Simulation summary

Formula	Space group	Case	Functional	Remark	Work function [eV]
Sc2Sb2Se3Te3	-	Pb substituting for Sb (3-fold site) in a sheet, 25% Pb	LAK	doubtful	5.09
CaCo₂Si₂	-	film with its surfaces parallel to the (100) planes, roughly 10 Å in thickness, outermost Co sites occupied by Ni	HISS	-	3.94
PdAuNiSn₂(112̄0) surface	#156	film thickness 4.4 Å	DFT (LDA)	-	4.72
δ-Pd₂Al₃(101̄0) surface	-	film thickness 7.3 Å	DFT-HSE06	-	4.54
AlB2-type molybdenum diboride(112̄0) surface	-	film thickness 7.5 Å	DFT-r2SCAN	-	5.25
Sc3Pt3CuGe2	P-62m	(10-10) surface, 22.7 Å film	r²SCAN+SOC	-	3.92
SrY₂Ni₄Ga₂(001) surface	#12	film thickness 7.8 Å	DFT-PBEsol	-	3.17
SrRhZn(100) surface	#129	film thickness 11.2 Å	AM05	-	2.14
Ca3Ag2Zn	Cmmm	(100) surface, 12.8 Å film	DFT (LDA)	-	3.12
Mg₃Y₂Cu(101̄0) surface	#194	film thickness 15.2 Å	DFT-HSE06	-	3.32
indium monoselenide	-	film with its surfaces parallel to the (001) planes, roughly 9 Å in thickness, outermost In sites occupied by Pb	rMS-RPBEl	-	3.12
Sc2Mn3Ge	P63/mmc	(10-10) surface, 4.2 Å film	DFT-HSE06	doubtful	3.09
MgIrP(010) surface	#14	film thickness 7.7 Å	r²SCAN+SOC	-	4.29
Y4Ir2Pd	R-3m	(10-11) surface, 8.2 Å film	vdW-DF-C09	-	2.12
CaAg₂Zn₂(100) surface	#139	film thickness 8.2 Å	DFT-HSE06	-	3.75
ScAgCuIn	F-43m	(110) surface, 13.8 Å film	DFT-PBEsol	-	4.14
InSbSe2	R-3m	(11-20) surface, 6.2 Å film	HSEsol	-	3.99
Ca₂GaAl₂(010) surface	#12	film thickness 6.7 Å	r²SCAN+SOC	-	3.43
Ta₂Ru₃IrAl₂(110) surface	#99	film thickness 10.8 Å	r²SCAN+SOC	-	4.70
Ag₄Al(101) surface	#87	film thickness 10.2 Å	DFT-r2SCAN	-	4.17
LuCuAl(101̄0) surface	#189	film thickness 18.1 Å	BEEF-vdW	-	3.60
Sc₃Pt₂In(101) surface	#123	film thickness 9.4 Å	DFT-r2SCAN	-	3.83
LaRhNiP₂(100) surface	#129	film thickness 8.1 Å	HISS	-	4.03
Sc₂RuNi(110) surface	#225	film thickness 4.4 Å	DFT-HSE06	-	3.68